Calculated properties

Formula, System, Theory, Remark, "log10 of net reaction events per site per second at 150 °C, disregarding competing reactions", "log10 of net reaction events per site per second at 250 °C, disregarding competing reactions", "log10 of net reaction events per site per second at 350 °C, disregarding competing reactions", "log10 of net reaction events per site per second at 450 °C, disregarding competing reactions"
amorphous SiO2 with 4.1 OH per nm², "reaction O-H* + SiMe3(NEt2) → O-SiMe3* + HNEt2 (SiMe3(NEt2) = (diethylamino)trimethylsilane), 1.45 nm² cell, gas at 10 Pa", transition-state theory on ωB97M-V//r2SCAN+rVV10, r2SCAN+rVV10 missed its lab check on sticking probabilities; one patch of a glass that a learned potential made; the adsorbed and transition states count from slightly different forms of the surface; the reference surface relaxed to a lower form; the slab has a lower form, 3.2, 2.0, 1.2, 0.6